Calculations on the (100) surface plane of MnNi3 intermetallic (I4/mmm) (film thickness 8.8 Å) with r2SCAN yield a surface energy per unit area of 2.4 J m⁻².

With HSE06, we obtain for wolframite-type ferrous tungstate (001) (film thickness 7.4 Å) (remark: doubtful: it includes the strain energy of another functional's geometry) a surface energy per unit area of 0.9 J m⁻².

Calculations on the (100) surface plane of calcium manganese rhodium phosphide (CaMnRhP2) (I-4m2) (film thickness 5.9 Å) with PBEsol (remark: doubtful) yield a surface energy per unit area of 1.7 J m⁻².

With r2SCAN+rVV10, we obtain for the (110) surface of In2GaAlS6 (C2/c) (8.3 Å film) a surface energy per unit area of 0.7 J m⁻².

Calculations on the (010) surface plane of PtPd5 intermetallic (C2/m) (film thickness 12.4 Å) with TM (remark: doubtful: it includes the strain energy of another functional's geometry) yield a surface energy per unit area of 2.2 J m⁻².

With EAM (force field), we obtain for the (101) surface plane of Zr3Fe2Au intermetallic (P4/mmm) (film thickness 8.9 Å) a surface energy per unit area of 2.0 J m⁻².

With r2SCAN+SOC, we obtain for the (100) surface plane of La3Bi7 intermetallic (Cmmm) (film thickness 9.7 Å) (remark: doubtful: it includes the strain energy of another functional's geometry) a surface energy per unit area of 0.4 J m⁻².

With MS-PBEl, we obtain for the (100) surface plane of barium iridium arsenide (BaIr2As2) (I4/mmm) (film thickness 4.0 Å) (remark: doubtful: it includes the strain energy of another functional's geometry) a surface energy per unit area of 0.9 J m⁻².

Calculations on the (010) surface plane of ruthenium indium oxide (RuInO4) (P2/c) (film thickness 11.4 Å) with MACE-MPA-0 (machine-learned potential) (remark: not the ground state) yield a surface energy per unit area of 0.7 J m⁻².

Calculations on the (100) surface plane of magnesium manganese oxide (Mg3MnO4) (I4/mmm) (film thickness 8.5 Å) with SevenNet-0 (machine-learned potential) (remark: not the ground state) yield a surface energy per unit area of 0.7 J m⁻².

With PBEsol, we obtain for the (110) surface of FePtCu (Imm2) (8.6 Å film) a surface energy per unit area of 1.9 J m⁻².

Calculations on the (110) surface of Ta5Rh4Pd (P4/mmm) (8.0 Å film) with PET-OMat-S (machine-learned potential) yield a surface energy per unit area of 2.4 J m⁻².

With PBEsol, we obtain for CuAl2-type Ta2Ni (100) (film thickness 12.3 Å) a surface energy per unit area of 3.1 J m⁻².

Calculations on the (10-10) surface plane of Sc2CoAl3 intermetallic (P63/mmc) (film thickness 9.1 Å) with HSE06 (remark: doubtful: it includes the strain energy of another functional's geometry) yield a surface energy per unit area of 1.5 J m⁻².

With Stillinger-Weber (force field), we obtain for sphalerite zinc telluride (110) (film thickness 17.1 Å) a surface energy per unit area of 0.7 J m⁻². Measurements on it find a surface energy of 0.56 J/m² ((110) face, fracture energy, fracture experiments).

With PET-MAD-S 1.6 (machine-learned potential), we obtain for the (11-20) surface of TiNbMo4Ru2 (R-3m) (4.4 Å film) a surface energy per unit area of 2.5 J m⁻².